Simulation summary

Q: What does r2SCAN meta-GGA give for a Zn atom (bonded to 4 O; 3.71 Å from the defect) at an O vacancy holding one H (charge +1; as H on metal; the missing O was bonded to 1 Ga and 3 Zn; nearest metals Zn at 1.9 Å, Zn at 1.9 Å, Ga at 2.0 Å, Zn at 2.4 Å and Zn at 3.7 Å) in amorphous Ga-Zn oxide (Ga:Zn = 1:1) (remark: not checked against measurements; a learned potential made the glass; without the cell's charged background, about 0.2 eV higher per unit of positive charge; with the core hole its sign may differ)?
A: The initial-state contribution to the Zn 1s binding energy shift from the average over Zn atoms in the defect-free film is -0.22 eV and the initial-state Zn 1s core-level binding energy shift relative to the same atom in the defect-free structure is 0.19 eV.

Task: estimate the r²SCAN ΔSCF on r²SCAN+rVV10 geometries result for a C atom (in C2H5; bonded to 3 H and C; one of 3 alike) of reacted AlEt3 (split into Al (on N) and 3 × C2H5 (on Si)) on bare β-Si3N4(0001) (coverage 0.67 per nm²) (remark: not checked against measurements; the surface is metastable, as it has a lower form; other products may be lower).
Answer: C 1s binding energy shift relative to C bonded to 3 H and C in gas-phase AlEt3 -0.57 eV, ground-state (initial-state) contribution to the C 1s CLS relative to C bonded to 3 H and C in gas-phase AlEt3 0.56 eV and final-state component of the C 1s core-level shift (CLS) vs. C bonded to 3 H and C in gas-phase triethylaluminum -1.13 eV

Task: estimate the PBEsol on HSE06 geometries result for a vacant B site neighboring C incorporated on the B sublattice in hexagonal BN (at the measured lattice, charge 0, spin 1, about Cs symmetry, nucleus: N with 1 C at 1.30 Å and 1 B at 1.45 Å, 2.77 Å from the atom with the most spin) (remark: not fully relaxed).
Answer: ¹⁴N isotropic hyperfine coupling constant 41.9 MHz, nitrogen-14 anisotropic hyperfine parameter (A∥ − a)/2 7.26 MHz, CQ(¹⁴N) -1.56 MHz and Voronoi spin population of the atom 0.300 electrons

Task: estimate the RPBE//rev-vdW-DF2 result for the surface reaction SiHCl3(ads) → SiHCl2(ads) + Cl(ads) on CoSi(100) (Co/Si termination, Co precoverage 20.5 nm⁻²) (lateral cell area: 1.17 nm²) (remark: it binds differently on the clean surface; further bonds break past the saddle).
Answer: coverage-induced shift of the transition-state energy from its clean-surface value, both relative to the gas phase 0.77 eV

Task: estimate the rev-vdW-DF2 result for single Zr atom on free-standing monolayer 1H-TaS2 with one S of the top layer substituted by O (adsorption geometry, approach from the underside).
Answer: Bader charge on the Zr atom 1.56 e, Hirshfeld atomic spin moment, Zr 0.00 μB, total spin magnetic moment 0.0 μB, nearest-neighbor Zr–S distance 2.35 Å and nearest-neighbor Zr–Ta distance 3.12 Å

Task: estimate the RPBE//rev-vdW-DF2 result for the reaction Ni(Cp)* → Ni* + (Cp)* on Al-terminated NiAl(100) (remark: this method puts whole depositions too far uphill).
Answer: reaction energy relative to isolated adsorbed species, without coadsorbate interactions 0.19 eV

Q: What does PBEsol on HSE06 geometries give for C on O's site next to La on Al's site in α-Al2O3 (R-3c) (charge -1, spin 1/2, about C1 symmetry, nucleus: Al with 5 O at 1.88 to 2.06 Å and 1 C at 1.89 Å, 1.89 Å from the atom with the most spin)?
A: The ²⁷Al nuclear quadrupole coupling constant (NQCC) is -14.8 MHz and the Voronoi spin population of the atom is 0.012 electrons.

Q: What does HSE06 hybrid DFT give for As on Ga's site with added H near the interface of Al2O3 on cation-terminated In0.5Ga0.5As(001) (0.6 Å into the In0.5Ga0.5As from interface 1, the upper cation-terminated (001) face of In0.5Ga0.5As against Al2O3) (remark: one site in one model; the passivant doesn't stay bonded at the defect; includes a wider rearrangement of the stack; not checked against measurements)?
A: The binding energy of H relative to a free H atom (positive if bound), charge state +1 before and after binding is 2.68 eV, the binding energy with respect to free atomic hydrogen (positive if favorable) for a Fermi level at the In0.5Ga0.5As valence band edge is 2.16 eV, the H removal energy referenced to the free atom at EF = (Ec + Ev)/2 of In0.5Ga0.5As (positive if bound) is 2.42 eV and the E_bind(H) (isolated-atom reference, exothermic positive, EF = E_CBM of In0.5Ga0.5As) is 2.42 eV.

Q: What does ωB97M-V//ωB97X-D3(BJ) give for the gas-phase dipolar dissociation e⁻ + TiCl4(py) → TiCl3(py)⁺ + Cl⁻ + e⁻ (py: pyridine) (remark: not checked against measurements)?
A: The minimum energy thermochemically required for the reaction at 0 K is 6.36 eV.

Q: What does r2SCAN meta-GGA give for an O atom (bonded to 2 In and 2 Zn; 2.90 Å from the defect) at interstitial H (charge +1; as a hydroxyl; nearest metals In at 2.7 Å, In at 2.8 Å, Zn at 2.8 Å, In at 2.9 Å and In at 3.1 Å) in In-Zn-O in the amorphous phase (In:Zn at. ratio 2:1) (remark: not checked against measurements; a learned potential made the glass; without the cell's charged background, about 0.2 eV higher per unit of positive charge; with the core hole its sign may differ)?
A: The initial-state contribution to the O 1s binding energy shift from the average over O atoms in the defect-free film is -0.05 eV and the initial-state O 1s core-level binding energy shift relative to the same atom in the defect-free structure is 0.17 eV.

Q: What does r²SCAN+rVV10 give for a C atom (in C4H12NO3Si; bonded to 3 H and C; one of 2 alike) of the adsorbed product of the step O-SiH2(NEt2)* + O3 → O-SiH(NEt2)(OOOH)* (earlier: SiH2(NEt2)2 binds at O-H and loses NEt2 as HNEt2) on α-cristobalite SiO2(101) with 4.9 single silanols per nm² (coverage 0.61 per nm²) (remark: the product may have lower forms)?
A: The interatomic distance between bonded C and H atoms is 1.09 Å, the d_C-C is 1.52 Å and the height above the topmost non-hydrogen atom of the adsorbate-free surface is 1.6 Å.

Task: estimate the r2SCAN meta-GGA result for an O atom (bonded to 1 In and 3 Zn; 3.33 Å from the defect) at interstitial H (charge +1; as a hydroxyl; nearest metals Zn at 2.5 Å, In at 2.6 Å, Zn at 2.7 Å, Ga at 2.9 Å and Zn at 2.9 Å) in amorphous In-Ga-Zn-O (In:Ga:Zn = 2:1:1) (remark: not checked against measurements; a learned potential made the glass; includes a lasting rearrangement of the glass; without the cell's charged background, about 0.2 eV higher per unit of positive charge; with the core hole its sign may differ).
Answer: initial-state contribution to the O 1s binding energy shift from the average over O atoms in the defect-free film 0.28 eV and initial-state O 1s core-level binding energy shift relative to the same atom in the defect-free structure 0.04 eV

Task: estimate the r²SCAN on PBEsol geometries result for a-Ni36Al54O10 (generated by melt quenching) (remark: its elements have begun to separate, so it may depend on the cell's size; a learned potential made the glass).
Answer: rough relative contribution of nickel to the PDOS at the Fermi level 83 %, rough relative contribution of aluminum to the PDOS at the Fermi level 15 % and rough relative contribution of oxygen to the PDOS at the Fermi level 2 %

Q: What does ωB97M-V/SMD//B3LYP-D4 give for the third intermediate in the aqueous cleavage of the B-N bond of B(NH2)(OH)-NHB(NH2)2 (a cluster model of boron nitride) by water (3 further explicit waters, in pure water, associative path; at this point: adduct)?
A: The Wiberg bond order between the central B and the leaving N is 0.62, the IAO atomic charge at the B centre is 0.86 e and the IAO charge on the leaving N is -0.72 e.

Q: What does CCSD(T)//ωB97X-D3(BJ) give for the gas-phase dipolar dissociation e⁻ + TiCl4(OH2) → TiCl4⁻ + H2O⁺ + e⁻ (remark: not checked against measurements; some of this molecule's thresholds have a large triples correction)?
A: The minimum energy thermochemically required for the reaction at 0 K is 10.12 eV.

Task: estimate the DD-PBE0 on r²SCAN geometries result for an extra La atom in amorphous SiOₓ with x = 1.75 (charge +1, Fermi level at mid-gap, mean over cells' lowest sites) (remark: not checked against measurements; the glass is a bond-switching model).
Answer: solution energy referenced to the isolated La atom -4.60 eV